Calculated properties

r2SCAN+rVV10 predicts that aluminum monotelluride (AlTe) (P-3m1) has a nearest-neighbour Al–Al distance of 2.55 Å and a nearest-neighbour Al–Te distance of 2.68 Å.
r²SCAN gives barium dodecahydro-closo-dodecaborate (BaB12H12) (P31c) a nearest-neighbour B–H distance of 1.20 Å and a nearest-neighbour Ba–H distance of 2.72 Å.
r²SCAN predicts that Rh3Sn2Sr (P6/mmm) has a nearest-neighbour Rh–Sn distance of 2.64 Å and a nearest-neighbour Sr–Sn distance of 3.42 Å.
r2SCAN+rVV10 gives Cl4CsLiPu (P2_1/m) a nearest-neighbour Li–Cl distance of 2.20 Å, a nearest-neighbour Pu–Cl distance of 2.88 Å and a nearest-neighbour Cs–Cl distance of 3.31 Å.
r²SCAN predicts that Sc8OSe4S3 (R-3m) has a nearest-neighbour Sc–O distance of 2.38 Å, a nearest-neighbour Sc–S distance of 2.52 Å and a nearest-neighbour Sc–Se distance of 2.75 Å.
r2SCAN+U predicts that CoSO4 (Pmn21) has a nearest-neighbour S–O distance of 1.45 Å and a nearest-neighbour Co–O distance of 2.05 Å.
r²SCAN predicts that Ca2Au6In3 (Cmmm) has a nearest-neighbour Au–Au distance of 2.70 Å, a nearest-neighbour Au–In distance of 2.78 Å and a nearest-neighbour Ca–Au distance of 3.03 Å.
r2SCAN+rVV10 predicts that La3As2Se (Immm) has a nearest-neighbour La–As distance of 3.04 Å and a nearest-neighbour La–Se distance of 3.07 Å.
r²SCAN predicts that Y8PSe4S3 (R-3m) has a nearest-neighbour Y–P distance of 2.72 Å, a nearest-neighbour Y–S distance of 2.74 Å and a nearest-neighbour Y–Se distance of 2.93 Å.
r²SCAN gives CeLiSn (P6_3mc) a nearest-neighbour Li–Sn distance of 2.77 Å and a nearest-neighbour Li–Ce distance of 3.21 Å.
r²SCAN gives Pd2Sn2Sr3 (Pbcm) a nearest-neighbour Pd–Sn distance of 2.76 Å, a nearest-neighbour Sr–Pd distance of 3.12 Å and a nearest-neighbour Sr–Sn distance of 3.28 Å.
r2SCAN+rVV10 predicts that C5H4MgN2O5 (P2_1) has a nearest-neighbour O–H distance of 0.97 Å, a nearest-neighbour N–H distance of 1.03 Å, a nearest-neighbour C–H distance of 1.08 Å, a nearest-neighbour C–O distance of 1.25 Å, a nearest-neighbour C–N distance of 1.32 Å and a nearest-neighbour Mg–O distance of 2.03 Å.
r2SCAN+U gives Rb3MnO4 (C2) a nearest-neighbour Mn–O distance of 1.69 Å and a nearest-neighbour Rb–O distance of 2.64 Å.
r²SCAN gives Ge6MoZr2 (C222) a nearest-neighbour Ge–Ge distance of 2.66 Å, a nearest-neighbour Mo–Ge distance of 2.67 Å and a nearest-neighbour Zr–Ge distance of 2.73 Å.
r²SCAN predicts that As2BaCeO8 (P-3) has a nearest-neighbour As–O distance of 1.65 Å, a nearest-neighbour Ce–O distance of 2.23 Å and a nearest-neighbour Ba–O distance of 2.97 Å.
r2SCAN+rVV10 predicts that K5AgO2S (P4/mmm) has a nearest-neighbour Ag–O distance of 2.00 Å, a nearest-neighbour K–O distance of 2.55 Å and a nearest-neighbour K–S distance of 3.38 Å.
r²SCAN gives BNbV (I4/mmm) a nearest-neighbour V–V distance of 2.35 Å, a nearest-neighbour V–B distance of 2.37 Å and a nearest-neighbour Nb–B distance of 2.44 Å.
r²SCAN gives Co2Ni3As2 (Ibam) a nearest-neighbour Ni–As distance of 2.31 Å and a nearest-neighbour Co–As distance of 2.33 Å.
r2SCAN+rVV10 gives C9H14O2 (P2_1) a nearest-neighbour H–O distance of 0.98 Å, a nearest-neighbour C–H distance of 1.09 Å, a nearest-neighbour C–O distance of 1.22 Å and a nearest-neighbour C–C distance of 1.51 Å.
r2SCAN+U+rVV10 gives MnScCl5 (C2/c) a nearest-neighbour Mn–Cl distance of 2.37 Å and a nearest-neighbour Sc–Cl distance of 2.48 Å.
r²SCAN gives HfNpS6Sr2 (P2_1/c) a nearest-neighbour Hf–S distance of 2.53 Å, a nearest-neighbour Np–S distance of 2.67 Å and a nearest-neighbour Sr–S distance of 2.99 Å.
r²SCAN gives Cr2Pt8V (Immm) a nearest-neighbour Cr–Pt distance of 2.62 Å, a nearest-neighbour V–Pt distance of 2.68 Å and a nearest-neighbour Pt–Pt distance of 2.69 Å.
r²SCAN gives MoN6Zr5 (C2/m) a nearest-neighbour Zr–N distance of 2.24 Å and a nearest-neighbour Mo–N distance of 2.28 Å.
r²SCAN gives Ag3Ca2La (Cmmm) a nearest-neighbour Ca–Ag distance of 3.19 Å and a nearest-neighbour La–Ag distance of 3.23 Å.